We ran HSE06 on r2SCAN geometries on an O atom (bonded to 1 In, 1 Ga and 2 Zn; 3.01 Å from the defect) at interstitial H (charge -1; as H on metal; nearest metals Zn at 1.6 Å, In at 2.3 Å, In at 2.6 Å, Ga at 3.4 Å and In at 3.6 Å) in amorphous In-Ga-Zn oxide (In:Ga:Zn = 2:2:1) (remark: such values missed their lab check; a learned potential made the glass; usually not the lowest form at this charge) and found that its ¹⁷O quadrupolar coupling constant C_Q is 2.36 MHz.

When an O atom (bonded to 4 In; 2.54 Å from the defect) at an O vacancy (charge +2; the missing O was bonded to 3 In and 1 Zn; nearest metals Zn at 2.1 Å, In at 2.2 Å, In at 2.3 Å, In at 2.3 Å and Ga at 3.4 Å) in amorphous In-Ga-Zn-O (In:Ga:Zn = 10:1:1) is calculated with LAK on r2SCAN geometries (remark: such values missed their lab check; a learned potential made the glass), the ¹⁷O quadrupolar coupling constant C_Q is 3.16 MHz.

We ran HSE06 on r2SCAN geometries on an O atom (bonded to 2 Ga and 1 Zn; to 2 In, 1 Ga and 1 Zn without the defect; 2.32 Å from the defect) at interstitial H (charge -1; as H on metal; nearest metals In at 1.9 Å, In at 1.9 Å, Ga at 2.7 Å, Zn at 3.0 Å and Zn at 3.0 Å) in amorphous In-Ga-Zn-O (In:Ga:Zn = 3:1:1) (remark: such values missed their lab check; a learned potential made the glass; usually not the lowest form at this charge; includes a lasting rearrangement of the glass) and found that its ¹⁷O quadrupolar coupling constant C_Q is 5.19 MHz.

When an O atom (bonded to 2 In and 1 Zn; 3.41 Å from the defect) at an O vacancy holding one H (charge -1; as H on metal; the missing O was bonded to 3 In and 1 Ga; nearest metals Ga at 1.9 Å, In at 2.6 Å, In at 2.7 Å, In at 3.1 Å and Ga at 3.2 Å) in InGaZnO4 in a low-density amorphous state at 5.53 g/cm³ is calculated with r2SCAN (remark: such values missed their lab check; a learned potential made the glass; metals trap two of the electrons, and in HSE06 such forms are almost never as stable as charge +1; includes a lasting rearrangement of the glass), the ¹⁷O quadrupolar coupling constant C_Q is 4.76 MHz and the electric-field-gradient (EFG) asymmetry η is 0.55.

When an O atom (bonded to 3 In and 1 Zn at 2.00 to 2.23 Å) in amorphous In-Ga-Zn oxide (In:Ga:Zn = 4:2:3) (defect-free, quenched sample 5) is calculated with LAK on r2SCAN geometries (remark: such values missed their lab check; a learned potential made the glass; the sign means little, as η is near 1), the ¹⁷O quadrupolar coupling constant C_Q is -2.29 MHz.

We ran r2SCAN on an O atom (bonded to 2 In, 1 Ga and 1 Zn; 2.93 Å from the defect) at an O vacancy holding one H (charge +1; as H on metal; the missing O was bonded to 3 In; nearest metals In at 2.1 Å, In at 2.2 Å, In at 2.6 Å, Zn at 3.3 Å and Zn at 3.5 Å) in amorphous In-Ga-Zn-O (In:Ga:Zn = 3:1:2) (remark: such values missed their lab check; a learned potential made the glass) and found that its ¹⁷O quadrupolar coupling constant C_Q is -1.93 MHz and its electric-field-gradient (EFG) asymmetry η is 0.74.

We ran r2SCAN on an O atom (bonded to 1 In, 1 Ga and 1 Zn; to 2 In, 1 Ga and 1 Zn without the defect; 1.93 Å from the defect) at an O vacancy holding two H (charge +2; as one H on metal and a hydroxyl; the missing O was bonded to 2 In and 2 Zn; nearest metals Zn at 1.9 Å, In at 2.2 Å, In at 2.2 Å, Zn at 2.6 Å and Zn at 3.5 Å) in amorphous In-Ga-Zn-O (In:Ga:Zn = 2:1:1) (remark: such values missed their lab check; a learned potential made the glass; the sign means little, as η is near 1) and found that its ¹⁷O quadrupolar coupling constant C_Q is -3.50 MHz and its electric-field-gradient (EFG) asymmetry η is 0.96.

We ran HSE06 on r2SCAN geometries on an O atom (bonded to 3 In; 3.97 Å from the defect) at interstitial H (charge -1; as a hydroxyl; nearest metals In at 2.3 Å, In at 2.6 Å, In at 2.7 Å, In at 2.8 Å and In at 3.0 Å) in am-In2O3 (remark: such values missed their lab check; a learned potential made the glass; it may ionize in a larger cell; metals trap two of the electrons, and in HSE06 such forms are almost never as stable as charge +1; includes a lasting rearrangement of the glass) and found that its ¹⁷O quadrupolar coupling constant C_Q is 4.72 MHz.

When an O atom (bonded to 4 Zn; 3.75 Å from the defect) at interstitial H (charge -1; as a hydroxyl; nearest metals Ga at 2.4 Å, Zn at 2.5 Å, Zn at 2.5 Å, Zn at 2.7 Å and Ga at 2.7 Å) in amorphous In-Ga-Zn-O (In:Ga:Zn = 1:3:2) is calculated with r2SCAN (remark: such values missed their lab check; a learned potential made the glass; metals trap two of the electrons, and in HSE06 such forms are almost never as stable as charge +1; includes a lasting rearrangement of the glass), the ¹⁷O quadrupolar coupling constant C_Q is 2.35 MHz and the electric-field-gradient (EFG) asymmetry η is 0.81.

When an O atom (bonded to 3 In and 1 Ga at 1.87 to 2.61 Å) in amorphous In-Ga-Zn-O (In:Ga:Zn = 5:1:6) (sample 1, generated by quenching, no defect introduced) is calculated with r2SCAN with semicore states (remark: such values missed their lab check; a learned potential made the glass), the ¹⁷O quadrupolar coupling constant C_Q is 3.40 MHz.

When an O atom (bonded to 1 In, 1 Ga and 2 Zn at 1.95 to 2.27 Å) in amorphous In-Ga-Zn-O (In:Ga:Zn = 1:1:2) (sample 1, generated by quenching, no defect introduced) is calculated with HSE06 on r2SCAN geometries (remark: such values missed their lab check; a learned potential made the glass), the ¹⁷O quadrupolar coupling constant C_Q is 2.43 MHz.

When an O atom (bonded to 1 In, 1 Ga and 1 Zn; 2.98 Å from the defect) at an O vacancy (charge 0; the missing O was bonded to 1 In, 2 Ga and 1 Zn; nearest metals Ga at 1.6 Å, In at 1.7 Å, Ga at 2.1 Å, Zn at 2.5 Å and Zn at 3.6 Å) in amorphous In-Ga-Zn-O (In:Ga:Zn = 1:2:1) is calculated with LAK on r2SCAN geometries (remark: such values missed their lab check; a learned potential made the glass), the ¹⁷O quadrupolar coupling constant C_Q is 4.76 MHz.

When an O atom (bonded to 3 Ga; to 1 In and 2 Ga without the defect; 3.76 Å from the defect) at interstitial H (charge -1; as a hydroxyl; nearest metals Ga at 2.5 Å, In at 2.5 Å, Ga at 2.5 Å, Ga at 2.8 Å and In at 2.9 Å) in amorphous indium gallium oxide with an atomic In:Ga ratio of 1:5 is calculated with HSE06 on r2SCAN geometries (remark: such values missed their lab check; a learned potential made the glass; metals trap two of the electrons, and in HSE06 such forms are almost never as stable as charge +1), the ¹⁷O quadrupolar coupling constant C_Q is 5.61 MHz.

When an O atom (bonded to 3 Ga at 1.83 to 1.99 Å) (the higher in coupling of 2 such) in am-Ga2O3 (sample 4, generated by quenching, no defect introduced) is calculated with r2SCAN (remark: such values missed their lab check; a learned potential made the glass), the ¹⁷O quadrupolar coupling constant C_Q is 6.62 MHz and the electric-field-gradient (EFG) asymmetry η is 0.29.

When an O atom (bonded to 2 In and 1 Zn; 3.16 Å from the defect) at an O vacancy holding one H (charge +1; as H on metal; the missing O was bonded to 3 In; nearest metals In at 1.8 Å, In at 2.1 Å, In at 3.5 Å, In at 3.6 Å and In at 3.6 Å) in amorphous In-Zn oxide (In:Zn = 2:1) is calculated with r2SCAN (remark: such values missed their lab check; a learned potential made the glass; includes a lasting rearrangement of the glass), the ¹⁷O quadrupolar coupling constant C_Q is 4.66 MHz and the electric-field-gradient (EFG) asymmetry η is 0.76.

We ran LAK on r2SCAN geometries on an O atom (bonded to 2 In and 3 Zn at 2.00 to 2.39 Å) in amorphous indium zinc oxide with an atomic In:Zn ratio of 1:3 (sample 2, generated by quenching, no defect introduced) (remark: such values missed their lab check; a learned potential made the glass) and found that its ¹⁷O quadrupolar coupling constant C_Q is -2.35 MHz.